Calculated properties

r²SCAN predicts that C [Fd-3m, #227] (compressed along the [100] axis, cell otherwise free to relax) has a strain energy (at 0.8% compressive strain) of 1.3 meV/atom, a strain energy (at 2% compressive strain) of 7.9 meV/atom, a strain energy (at 4% compressive strain) of 31.7 meV/atom, a strain energy (at 6% compressive strain) of 72.0 meV/atom, a strain energy (at 8% compressive strain) of 129.0 meV/atom and a strain energy (at 10% compressive strain) of 203.3 meV/atom.
r²SCAN gives an ordered alloy formed by replacing 1 out of every 8 Al atoms with Ge in AlN [P6₃mc, #186] (wurtzite, charge-neutral Al₇GeN₈ supercell, space group P3m1, uniaxial tension along [0001], other stress components relaxed) (remark: run without spin, though a magnetic state lies lower at the highest stress) a strain energy (at 1% tensile strain) of 0.9 meV/atom, a strain energy (at 2.5% tensile strain) of 5.5 meV/atom, a strain energy (at 5% tensile strain) of 22.2 meV/atom, a strain energy (at 7.5% tensile strain) of 50.1 meV/atom, a strain energy (at 10% tensile strain) of 88.2 meV/atom and a strain energy (at 12.5% tensile strain) of 134.3 meV/atom.
r²SCAN gives Ru [Fm-3m, #225] (tensile loading in the [100] direction, uniaxial stress state) (remark: past the first instability in r2SCAN) a strain energy (at 7.5% tensile strain) of 75.5 meV/atom, a strain energy (at 10% tensile strain) of 131.7 meV/atom, a strain energy (at 12.5% tensile strain) of 200.5 meV/atom, a strain energy (at 15% tensile strain) of 279.8 meV/atom, a strain energy (at 17.5% tensile strain) of 366.8 meV/atom and a strain energy (at 20% tensile strain) of 458.6 meV/atom.